DFT results

Task: estimate the LAK on r²SCAN geometries result for an O vacancy holding one H (charge 0; with one electron trapped on metals) in a-InGaZnO4 (remark: not checked against measurements; a learned potential made the glass; such forms are almost never the stable ones; most sites may ionize in a larger cell; some sites aren't minima in HSE06; some sites ionize in HSE06).
Answer: standard deviation of the whole ESR pattern from In, Ga and H hyperfine splittings (mean over 16 sites) 407.8 mT, standard deviation of the whole ESR pattern from In, Ga and H hyperfine splittings (lowest of 16 sites) 37.0 mT, standard deviation of the whole ESR pattern from In, Ga and H hyperfine splittings (highest of 16 sites) 824.8 mT and scatter (1σ) of the standard deviation of the whole ESR pattern from In, Ga and H hyperfine splittings (over 16 sites) 272.3 mT